Calculated properties

When Ba2PN3 [Cmcm] is calculated with DFT (r2SCAN) (remark: doubtful), the energy of formation is -1.07 eV per atom.
When ZrRuAl [Cmcm] is calculated with r2SCAN+SOC (remark: doubtful: it includes the strain energy of another functional's geometry), the energy of formation is -0.69 eV per atom.
When CaPtH4 [Immm] is calculated with PET-MAD-S 1.6 (machine-learned potential), the energy of formation is -0.50 eV per atom.
We ran hybrid DFT (HSE06) on La$_2$YIn$_3$SeS$_5$ [Cm] and found that its energy of formation is -1.55 eV per atom.
We ran SOGGA on Mg$_2$La$_8$In [C2/m] (remark: doubtful: it includes the strain energy of another functional's geometry) and found that its energy of formation is -0.09 eV per atom.
We ran DFT (r2SCAN) on BaPtO3 [C2/m, #12] and found that its energy of formation is -1.74 eV per atom.
When HfGa$_2$ [Cmmm] is calculated with TM (remark: doubtful: it includes the strain energy of another functional's geometry), the energy of formation is -0.57 eV per atom.
When KBiTe$_2$ [R$\bar{3}$m] is calculated with MACE-MPA-0 (machine-learned potential), the energy of formation is -0.65 eV per atom.
We ran hybrid DFT (HSE06) on CsVAs$_2$S$_7$ [C2] and found that its energy of formation is -0.60 eV per atom.
We ran hybrid DFT (HSE06) on Fe$_{13}$Co$_3$ [P4/mmm] and found that its energy of formation is -0.15 eV per atom.
We ran DFT (PBEsol) on Ba$_3$La$_4$O$_9$ [R3] and found that its energy of formation is -3.15 eV per atom.
When CuAgC$_8$N$_6$ [Cm] is calculated with SevenNet-0+D3(BJ) (machine-learned potential), the energy of formation is 0.39 eV per atom.
When Ni$_3$Si$_4$ [C2/m] is calculated with PET-OMat-S (machine-learned potential), the energy of formation is -0.38 eV per atom.
We ran optB88-vdW on Y$_2$PdGe$_2$ [P4/mbm] (remark: doubtful: it includes the strain energy of another functional's geometry) and found that its energy of formation is -0.89 eV per atom.
When W$_2$IrRh [I4/mmm] is calculated with hybrid DFT (HSE06) (remark: doubtful: it includes the strain energy of another functional's geometry), the energy of formation is -0.29 eV per atom.
When Co2Ni3 [C2/m] is calculated with MACE-MPA-0 (machine-learned potential), the energy of formation is -0.01 eV per atom.